With DFT-r2SCAN, we obtain for Ti₂V₂CN₃ (No. 166) a lattice parameter along the a axis of 2.964 Å, a lattice constant c of 28.96 Å, a crystallographic density Dx of 5.689 g/cm^3, a mean nearest-neighbor separation of 2.084 Å and a shortest interatomic distance of 2.063 Å.
With DFT-PBEsol, we obtain for ordered CdSe₀.₂₅Te₀.₇₅ (No. 38) a Debye temperature (elastic) of 165.3 K.
With DFT (LDA), we obtain for Ru on the Si site (Ru_Si) in zircon-type ZrSiO₄ (1 in 8) a cell spin magnetic moment of 2 μ_B and a maximum spin magnetic moment on a single atom of 0.863 μ_B.
Calculations on RuNiCu₂ (No. 160) with DFT-r2SCAN yield an E_f of 0.1 eV atom⁻¹.
With RS-DDH, we obtain for a neutral O vacancy (site 3 of 7) in Rb2Ti6O13 (C2/m) (42-atom cell) a calculated largest eigenvalue gap in the neighborhood of the Fermi level of 2.819 eV, a calculated energy of the lowest unoccupied state relative to the highest occupied state of 1.318 eV, a cell spin magnetic moment of 2 μ_B and a maximum spin magnetic moment on a single atom of 0.506 μ_B.
With DFT-HSE06, we obtain for Ir₈Rh (100) (No. 139) (16.2 Å film) (remark: doubtful: it includes the strain energy of another functional's geometry) a surface energy γ of 3.4 J/m².
Calculations on a neutral Ag vacancy defect (Vac_Ag) (site 2 of 2) in CaAg₂TeSe₄ (No. 74) (32-atom cell, from the pure elements) with DFT (LDA) (remark: doubtful: it includes the strain energy of another functional's geometry) yield an E_f of 0.3 eV.
Calculations on neutral antisite Ga on the In sublattice (Ga_In) (site 1 of 2) in ordered In₀.₂₅Ga₀.₃₇₅Al₀.₃₇₅Sb (No. 1) (32-atom cell, from the pure elements) with PET-MAD-S 1.6+D3(BJ) (machine-learned potential) yield an E_f of 0.0 eV.
Calculations on a neutral Al vacancy defect (Vac_Al) in LaZn₂Al₂ (No. 139) (25-atom cell, from the pure elements) with DFT-HSE06 (remark: doubtful: it includes the strain energy of another functional's geometry) yield an E_f of 1.9 eV.
With DFT-PBEsol, we obtain for Cs₂PbCl₂At₂ (No. 139) an elastic constant C13 of 4.39 GPa, an elastic constant C33 of 24.17 GPa, an elastic constant C44 of 1.24 GPa and an isotropic Poisson ratio (VRH) of 0.345.
Calculations on a neutral Ba vacancy in BaMg4Pd (Pmma) (24-atom cell) with DFT-r2SCAN yield a density of states within about 0.4 eV of the Fermi energy of 0.547 states/eV per atom.
With DFT-r2SCAN, we obtain for Al on the Co site (Al_Co) in Zr₂CoNi (No. 11) (25% Al) a lattice parameter along the a axis of 5.364 Å, a lattice parameter b of 4.102 Å, a lattice constant c of 6.506 Å, an average distance from the dopant site to its 9 nearest neighbors of 2.785 Å and a relative change in volume per atom of 3.201 %.
With PET-OMat-S+D3(BJ) (machine-learned potential), we obtain for an atomically thin sheet of ordered WS₁.₅Se₀.₅ (No. 8) (1 layer) a cleavage energy of 0.5 J/m².
With SevenNet-l3i5 (machine-learned potential), we obtain for zinc metasilicate (100) (No. 62) (9.8 Å film) a surface energy γ of 0.8 J/m².
With SOGGA, we obtain for ZnInGeAs₃ (010) (No. 8) (8.2 Å film) (remark: doubtful: it includes the strain energy of another functional's geometry) a surface energy γ of 0.6 J/m².
With DFT (LDA), we obtain for V₉Se₈ (No. 1) a density of states within about 0.4 eV of the Fermi energy of 0.653 states/eV per atom.
Calculations on the (0001) surface of Ba8Sr6Ir (R-3) (14.1 Å film) with r2SCAN+D3(BJ)-ATM yield a density of states within about 0.2 eV of the Fermi energy of 1.203 states/eV per atom.
With HSEsol, we obtain for the (10-10) surface of Fe3Al2Ge (P63/mmc) (12.6 Å film) an E_vac − EF of 4.4 eV.
With vdW-DF3-opt1, we obtain for ordered Zr₀.₅Ti₀.₅Ge₂ (No. 22) a density of states within about 0.4 eV of the Fermi energy of 0.377 states/eV per atom.
Calculations on the (10-11) surface of AlB2-type ZrB2 (P6/mmm) (8.6 Å film) with DFT-r2SCAN yield a calculated bandgap energy of 0.0 eV.
Calculations on CaScZnGa (110) (No. 216) (9.7 Å film) with r2SCAN+SOC yield an E_vac − EF of 3.2 eV.
Calculations on a neutral Pt vacancy defect (Vac_Pt) (site 3 of 3) in ordered CaPt₂Ga₁.₅Al₀.₅ (No. 115) (30-atom cell) with mBEEF yield a density of states within about 0.4 eV of the Fermi energy of 0.415 states/eV per atom.
Calculations on BaReF₆ (112̄0) (No. 166) (11.2 Å film) with DFT-HSE06 yield a net magnetization of 0.4 Bohr magnetons per atom.
With DFT-HSE06, we obtain for La₂Al₂Ge (100) (No. 63) (6.1 Å film) (remark: doubtful: the cells may differ in a second way, such as a distortion that only some of them made, so their differences needn't come from the stated change) an E_vac − EF of 3.2 eV.